compound & space group & method & remark & hole mass (harmonic mean over directions) [m_e] \\
\hline
rhombohedral Mg$_3$ZnGe$_2$O$_8$ & R$\bar{3}$m & v2-sregTM & doubtful & 1.410 \\
cubic Ba$_2$AlTaO$_6$ (barium aluminum tantalate) & Fm$\bar{3}$m & GGA-PBEsol & doubtful & 1.190 \\